Formula; Case; Functional; Remark; Sn 3d5/2 binding energy (referenced to the vacuum level of the adsorbate-free surface, calibrated to one measured line) [eV]
bare MgO(100); Sn atom (bonded to 4 N, and to O of the surface) of intact adsorbed Sn(NMe2)4, coverage 0.71 per nm²; PBEsol ΔSCF on r²SCAN+rVV10 geometries; "its lab check passed, but had no case like this; its calibration, in a metal, may not carry over"; 490.76
OH-terminated amorphous SiO2 (4.1 OH nm⁻²); "Sn atom (in Cl2Sn; bonded to 2 Cl, and to 2 O of the surface) of the adsorbed product of the step O-H* + O-SnCl3* → (O)2SnCl2* + HCl (earlier: SnCl4 binds at O-H and loses Cl as HCl), coverage 0.69 × 10¹⁴ cm⁻²"; PBEsol ΔSCF on r²SCAN+rVV10 geometries; "its lab check passed, but had no case like this; one small patch, and a learned potential made the glass; the surface is metastable, as it has a lower form; its calibration, in a metal, may not carry over; the product may have lower forms"; 493.80
hydroxylated monoclinic HfO2(-111), with 2.3 terminal OH and 2.3 bridging OH per nm²; "Sn atom (in C4H12N2Sn; bonded to 2 N, and to 2 O of the surface) of the adsorbed product of the step O-H* + O-Sn(NMe2)3* → (O)2Sn(NMe2)2* + HNMe2 (earlier: Sn(NMe2)4 binds at O-H and loses NMe2 as HNMe2), coverage 0.76 per nm²"; HSE06 ΔSCF on r²SCAN+rVV10 geometries; "its lab check passed, but had no case like this; its calibration, in a metal, may not carry over; the product may have lower forms"; 492.01